DFT results

gaseous C6F5, name: pentafluorophenyl radical
functional: PBE0-D3(BJ)//ωB97X-D3(BJ)
remark: this method's mean absolute error is over its lab check's limit
adiabatic EA: 3.00 eV

nitrogen substituting for oxygen in amorphous indium gallium zinc oxide (In:Ga:Zn = 1:2:1), at an O site originally bonded to Ga at 1.84 Å, Zn at 1.92 Å, In at 2.10 Å
functional: HSE06 hybrid DFT
remark: a learned potential made the glass; not checked against measurements, and a related check on crystals missed; the RPA puts such levels lower in energy; one site in one model; includes a lasting rearrangement of the glass
transition level (1−/1+) below Ec: 1.09 eV

perovskite SrTiO3 with 1 Ba for Sr in 4 formula units, (111) film clamped to the lattice of SrRuO3, space group Pm, pseudocubic axes a ≤ b ≤ c
functional: r2SCAN+rVV10
remark: not checked against measurements; for one orientation of the dopants
lattice constant a: 3.916 Å
cell length b: 3.919 Å
c lattice parameter: 3.919 Å
cell volume divided by the number of formula units: 60.13 Å3
⟨B–X–B⟩ angle (B = octahedral cation, X = bridging anion): 175.7 °
greatest deviation of any interaxial angle from 90°: 0.3 °

monoclinic HfO2 (space group P21/c), interstitial Ni, charge -1, spin 1/2, about C1 symmetry, nucleus: O with 4 Hf at 2.10 to 2.26 Å and 1 Ni at 2.14 Å, 2.14 Å from the atom with the most spin
functional: HSE06 hybrid DFT
remark: this charge is never the stable one
¹⁷O HFC principal value Aii (lowest in magnitude): -47.3 MHz
¹⁷O A-tensor eigenvalue of intermediate magnitude: -47.6 MHz
¹⁷O principal hyperfine coupling constant (largest in magnitude): -78.3 MHz
core-polarization contribution to the ¹⁷O isotropic hyperfine coupling constant: 7.27 MHz

rocksalt TaN
functional: TASK
remark: not checked against measurements; the lattice has imaginary phonons at 295 K in one or more functionals
total Fermi surface area, summed over both spins: 66.1 Å⁻²
Fermi velocity averaged over the Fermi surface: 12.0 ×10⁵ m/s
g(EF), electronic density of states per atom at the Fermi level: 0.367 states/(eV atom)

gas-phase dissociative ionization e⁻ + SnMe3(NCO) → SnMe3 + NCO⁺ + 2 e⁻
functional: ωB97M-V//ωB97X-D3(BJ)
remark: not checked against measurements
thermochemical reaction threshold ΔE(0 K): 15.85 eV

the gas-phase reaction BH2Br → BHBr + H
functional: ωB97M(2)//PBE0-D3(BJ)
remark: not checked against measurements
enthalpy of reaction at 298 K: 437.8 kJ/mol

the gas-phase reaction MoI4 + H2 → MoHI3 + HI
functional: CCSD(T)//PBE0-D3(BJ)
remark: not checked against measurements; oxidative addition wasn't searched
Δ‡H (one step, 298 K, from separated reactants): 125.2 kJ/mol

MoSi2 (space group I4/mmm, #139), Mo-site Zn
functional: RPBE + defect scattering theory
remark: not checked against measurements; only the initial slope, as a whole at.% may add far less; may not be converged with the cell's size
average residual resistivity per at.% over crystal directions, dilute limit: 142 μΩ cm per at.%

rutile SnO2 (space group P42/mnm), Fe on Sn's site, charge 0, spin 2, about D2h symmetry, nucleus: Sn with 6 O at 2.05 to 2.12 Å, 3.7 Å from the atom with the most spin, mean of 4 alike
functional: r2SCAN on HSE06 geometries
remark: the isotropic part lacks core polarization
a_iso(¹¹⁹Sn): -21.1 MHz
anisotropic ¹¹⁹Sn hyperfine coupling constant b (A∥ = a + 2b): -0.87 MHz

pristine Ru(0001), reaction Hthd → thd* + H* (by O-H scission; Hthd = 2,2,6,6-tetramethyl-3,5-heptanedione (enol)), 1.57 nm² cell
functional: RPBE//r2SCAN+rVV10
remark: not checked against measurements
adsorbed-product state energy with respect to the isolated reactants (with annealing of the surface): 0.68 eV

amorphous indium zinc oxide (2:1 In:Zn) with one O replaced by N, at an O site originally bonded to In at 2.09 Å, In at 2.09 Å, In at 2.12 Å, Fermi level at the conduction band minimum, against ½N2 and ½O2
functional: HISS
remark: a learned potential made the glass; not checked against measurements, and a related check on crystals missed; one site in one model; includes a lasting rearrangement of the glass
ΔEf (charge -1): 4.32 eV

the gas-phase ion-pair formation e⁻ + Ti(NH3) → Ti⁻ + NH3⁺ + e⁻
functional: r2SCAN-D4//ωB97X-D3(BJ)
remark: not checked against measurements
thermochemical reaction threshold ΔE(0 K): 10.06 eV

gas-phase reaction In(iPr-amd)3 + H2O → In(OH)(iPr-amd)2 + HiPr-amd, iPr-amd: N,N'-diisopropylacetamidinato
functional: PBE0-D3(BJ)
transition-state imaginary wavenumber (magnitude): 200 cm⁻¹
TS O-H bond distance (cleaving bond): 1.108 Å
TS In-N bond distance (cleaving bond): 3.114 Å
length of the incipient N-H bond at the first-order saddle point: 1.381 Å
length of the incipient In-O bond at the first-order saddle point: 2.272 Å

a-InGaZnO4 functionalized with OH at 6.9 groups/nm², surface Ga atom (bonded to 3 O, and to C of the adsorbate; 2.2 Å below the adsorbate-free surface's top heavy atom) beside intact adsorbed CO, coverage 0.86 per nm²
functional: r2SCAN on r2SCAN+rVV10 geometries
remark: one small patch, and a learned potential made the glass; the surface is metastable, as it has a lower form; at best metastable, as a reacted form is lower; a bond of the surface opens
atoms-in-molecules (AIM) charge on Ga in the ground state: 1.69 e
Bader charge of Ga with the core hole (hole charge included): 2.02 e

quartz (SiO2) (space group P3221, #154), complex of a missing Si atom and Si-site Zr, charge 0
functional: r2SCAN meta-GGA
remark: such values missed their lab check
initial-state O 1s core-level binding energy shift relative to the pristine crystal for an atom 1.1 Å from the defect center: 5.04 eV
initial-state O 1s core-level binding energy shift relative to the pristine crystal for an atom 1.6 Å from the defect center: 2.51 eV
initial-state O 1s core-level binding energy shift relative to the pristine crystal for an atom 1.8 Å from the defect center: 2.37 eV
initial-state O 1s core-level binding energy shift relative to the pristine crystal for an atom 1.9 Å from the defect center: -1.26 eV
initial-state O 1s core-level binding energy shift relative to the pristine crystal for an atom 3.0 Å from the defect center: -1.06 eV
oxygen 1s initial-state core-level shift (CLS) in binding energy with respect to the pristine crystal, for the one atom with the lower value among 2 inequivalent types 3.1 Å from the center of the defect: -0.66 eV

additional Si adatom on Mo(110) already carrying 10.7 Si atoms/nm², 1.12 nm² cell
functional: optB88-vdW//rev-vdW-DF2
remark: the same calculation in rev-vdW-DF2 missed its lab check on clean surfaces; an adsorbed state may be short-lived
E_form using SiH4 gas and H2 gas as references: -0.55 eV
adsorption energy penalty vs. the clean surface (positive = weaker binding): 0.50 eV

AbA/BaB/AbA/BaB-stacked 4-layer WSe2, sites lettered from the bottom, anions in capitals
functional: r2SCAN+rVV10
cell parameter a (kept at the isolated-layer value): 3.303 Å

single tungsten atom on the (111) face of palladium
functional: DFT (PBEsol)
minimum adatom–Pd distance at the TS of the lowest-barrier hop: 2.26 Å
Δz from the clean surface's topmost atom, at the saddle point of the hop with the lowest activation energy: 1.44 Å
q_Bader at the saddle point of the easiest hop: 0.88 e
adatom local spin magnetic moment, magnitude, by Hirshfeld analysis at the saddle of the minimum-barrier hop: 0.00 μ_B

Pca21-phase ZrO2 in which Ge fills adjacent cation planes normal to a in turn, on 12.5% of the cation sites, stress-free, Zr28Ge4O64 cell, single domain, axis 1 the long one and 3 along the polarization as counted from fluorite
functional: DFT-LDA
remark: not checked against measurements
piezoelectric charge coefficient (d33): -3.6 pm/V
piezoelectric charge coefficient (d31): -0.1 pm/V
piezoelectric charge coefficient (d32): -3.6 pm/V
piezoelectric charge coefficient (d15): -1.8 pm/V
piezoelectric charge coefficient (d24): 10.2 pm/V
effective thin-film piezoelectric constant d33,f, clamped in plane, along c: -4.90 pm/V

InAs:Mg (F-43m, N_Mg = 2.8×10²⁰ cm⁻³, 1.56% of In sites), periodic array of neutral dopants, at the undoped r2SCAN+rVV10 lattice, no spin-orbit coupling
functional: r2SCAN meta-GGA
remark: the same calculation in HSE06 missed its lab check
optical band gap widening of the undoped host with the same number of holes in the rigid-band model: 0.247 eV
optical hole mass with EF shifted rigidly in the undoped host bands to give the same hole count: 0.468 mₑ
unscreened ħω_p (undoped host, rigid bands, same hole concentration): 0.904 eV

bare Ir(111), ordered monolayer of the carboxylic acid C19H38O2 (R-COOH → RCOO* + ½ H2, R = octadecyl), 4.49 molecules per nm², 2 per cell
functional: rev-vdW-DF2
remark: this kind of calculation missed its lab check; such tilts were far too large
average chain tilt angle with respect to the surface normal: 39 °

α-GeTe, interstitial Au atom
functional: DD-RSH-CAM + a hydrogenic model with r2SCAN's band mass
remark: a lower state may be missing; spin-orbit coupling matters here, and is left out; less sure for a partly filled d or f shell; this method missed its lab check
donor level (0/1+) above Ev: 0.55 eV
donor level (0/1+) below Ec: 0.00 eV

amorphous oxide of In and Ga in the atomic ratio 1:2, In atom (neighbours O at 2.11, 2.12, 2.12 and 2.30 Å; nearest metal Ga at 2.88 Å; 3.34 Å from the defect) at an O vacancy holding one H (charge 0; as H on metal; the missing O was bonded to 1 In and 2 Ga; nearest metals Ga at 1.6 Å, Ga at 1.7 Å, In at 2.9 Å, Ga at 3.1 Å and Ga at 3.2 Å)
functional: HSE06 on r2SCAN geometries
remark: not checked against measurements; a learned potential made the glass; this method's Ga and In couplings were 30 to 70% too small in two measured radicals; the isotropic part lacks core polarization; this form is never the stable one in HSE06
isotropic hyperfine constant A_iso of ¹¹⁵In: 1380 MHz
principal hyperfine parameter Aii of ¹¹⁵In (smallest in magnitude): 1313 MHz
second-strongest principal hyperfine coupling to the indium-115 nucleus: 1315 MHz
largest-magnitude principal value of the ¹¹⁵In hyperfine tensor: 1511 MHz

Ti(0001) bearing 0.8 terrace I per nm², etch step *TiI + *I → TiI2(g) (the Ti is an adatom, and takes I from the terrace), 1.19 nm² cell
functional: r2SCAN+rVV10
remark: not checked against measurements; r2SCAN+rVV10's magnetism here may be an artefact
reaction energy to the adsorbed products, before desorption: 0.03 eV

gaseous WCl4, name: tungsten tetrachloride
functional: ωB97M-V//ωB97X-D3(BJ)
weight of W-centered 5d orbitals in the vertical-ionization hole orbital: 62 %
weight of Cl-centered 3p orbitals in the vertical-ionization hole orbital: 34 %
√⟨r²⟩ of the orbital emptied upon vertical ionization: 1.7 Å

surface reaction C6H6(ads) → cyclo[CCHCHCHCHCH](ads) + H(ads) on Cu(111)
functional: RPBE//rev-vdW-DF2
remark: not checked against measurements
ΔE_rxn (species adsorbed separately): 1.06 eV

the gas-phase reaction SiHMe(OEt)2 + HF → SiHMeF(OEt) + EtOH
functional: transition-state theory on r2SCAN-D4//PBE0-D3(BJ)
remark: not checked against measurements; the barrier from the reactants' complex may be much higher
log10 of the pseudo-first-order rate constant in s⁻¹ at 100 Pa of co-reactant and 200 °C: -2.1
log10 of the pseudo-first-order rate constant in s⁻¹ at 100 Pa of co-reactant and 300 °C: -1.4
log10 of the pseudo-first-order rate constant in s⁻¹ at 100 Pa of co-reactant and 400 °C: -0.9

adsorbate-free CoSi2(111) cut to expose an intact Si-Co-Si sandwich layer, C atom (bonded to H and 2 C; one of 3 alike) of intact adsorbed pyridine, coverage 0.91 per nm²
functional: r2SCAN ΔSCF on r2SCAN+rVV10 geometries
remark: not checked against measurements
core-level C 1s binding-energy shift (relative to C bonded to H and 2 C in gaseous pyridine, 1.39 and 1.39 Å from its heavy neighbours, after adding the adsorbate-free surface's work function): -0.40 eV
initial-state part of the C 1s shift (relative to C bonded to H and 2 C in gaseous pyridine, 1.39 and 1.39 Å from its heavy neighbours, after adding the adsorbate-free surface's work function): 2.16 eV
final-state (screening) part of the C 1s shift (relative to C bonded to H and 2 C in gaseous pyridine, 1.39 and 1.39 Å from its heavy neighbours, after adding the adsorbate-free surface's work function): -2.56 eV

amorphous TiO2 with 4.1 OH per 100 Å² of surface, H2 adsorbed on a full inhibitor layer of trimethoxy(propyl)silane (bound by Si(nPr)(OMe)3 + H* → SiC5H13O2* + CH4O; 2.0 per nm²), 1.46 nm² cell
functional: optB88-vdW//r2SCAN+rVV10
remark: r2SCAN+rVV10 missed its lab check on layers' densities and losses; one patch of a glass that a learned potential made
adsorption energy for molecular (undissociated) adsorption, negative if favourable: -0.10 eV

H3PO4-assisted hydrolysis of the Si–Ge bond in the SiGe cluster model SiH2(GeH3)-GeH3 in aqueous solution, 3 further explicit waters, etchant at 1 mol/L, direct path with no adduct
functional: PBE0-D3(BJ)/SMD//B3LYP-D4
remark: this method missed its lab check; the change with temperature is unreliable; ωB97M-V's barriers for Ge and SiGe are far above those from measured etch rates
decadic logarithm of the Eyring–Polanyi rate per bond in s⁻¹ at 80 °C with etchant at 1 mol dm⁻³: -8.6
decadic logarithm of the Eyring–Polanyi rate per bond in s⁻¹ at 160 °C with etchant at 1 mol dm⁻³: -6.4

the gas-phase dissociation FeF(CO)⁻ → Fe(CO) + F⁻
functional: ωB97M-V//ωB97X-D3(BJ)
remark: not checked against measurements; spin-contaminated; a ground state's spin is unsure
0 K dissociation energy: 3.74 eV